When a (0 1 0)-oriented surface of SiGe2N4 in P2_1/m (t_film = 7.6 Å) is calculated with optB88-vdW (remark: doubtful: it includes the strain energy of another functional's geometry), the surface energy γ is 2.42 J/m2.

We ran SCAN on a neutral phosphorus-on-antimony antisite (P_Sb) in In3P2Sb in P3m1 (24-atom host supercell) and found that its calculated energy gap between occupied and unoccupied states is 0.000 eV.

We ran DFT (PBE) on a (11-20)-oriented surface of In3P2As in P3m1 (t_film = 6.3 Å) (remark: doubtful: it includes the strain energy of another functional's geometry) and found that its surface energy γ is 0.59 J/m2.

When the (001) surface of PdTe2 in Pa-3 (10.0 Å film) is calculated with DFT (LDA) (remark: doubtful: it includes the strain energy of another functional's geometry), the surface energy γ is 0.59 J/m2.

We ran DFT (LDA) on arsenic replacing silicon (As_Si) (site 4 of 5) in Si5C3 in Pm (substitution level 1/20) and found that its average DOS within approximately ±0.4 eV of the Fermi level is 0.166 states/eV per atom.

We ran PET-MAD-S 1.6 (machine-learned potential) on a neutral vacancy on the nitrogen sublattice (V_N) in TiHfCN in R3m (28-atom cell, chemical potentials of the pure elements) and found that its energy of formation is 3.51 eV.

When a (11-20)-oriented surface of InGaAlAs3 in P3m1 (t_film = 4.1 Å) is calculated with HSEsol, the calculated VBM–CBM gap is 2.31 eV.

When YAl2N3 in Cmc2_1 is calculated with LAK, the calculated VBM–CBM gap is 3.00 eV.

When a 2D sheet of Mg4H2O5 in P-3m1 (2 layers thick) is calculated with DFT (LDA), the electron affinity χ is 1.16 eV.

When Hf2ZrVN4 in Cmmm is calculated with MACE-MPA-0 (machine-learned potential), the compression modulus is 240 GPa.

When B substituting for Si (site 1 of 5) in CSi5 in P-6m2 (3.33% B) is calculated with GFN1-xTB (tight binding), the average DOS within approximately ±0.4 eV of the Fermi level is 0.132 states/eV per atom.

When Zn2SSe in P3m1 (-3% biaxial strain in the (0001) plane) is calculated with hybrid DFT (HSE06), the calculated widest gap in the density of states around EF is 2.575 eV and the calculated energy gap between occupied and unoccupied states is 2.575 eV.

When a sheet of MoSeTe in P-3m1 (4 layers) is calculated with RPBE, the calculated VBM–CBM gap is 0.42 eV.

We ran SCAN on a (1 0 1)-oriented surface of YOCl in P4/nmm (t_film = 6.6 Å) (remark: doubtful: it includes the strain energy of another functional's geometry) and found that its surface energy γ is 0.81 J/m2.

When bismuth replacing selenium (Bi_Se) in InGaSeTe in R3m (ε_biaxial = +1%, strain plane (0001) in the ordered-cell basis, doping level 1/7) is calculated with PBE+D3(BJ), the a-axis lattice constant is 4.089 Å, the unit cell dimension c is 24.74 Å, the avg. dopant–NN distance (3 neighbors) is 2.769 Å and the per-atom volume change ΔV/V0 is 0.184 %.

We ran PET-OMat-S (machine-learned potential) on a (11-20)-oriented surface of Ca2N in R-3m (t_film = 8.9 Å) and found that its surface energy γ is 0.70 J/m2.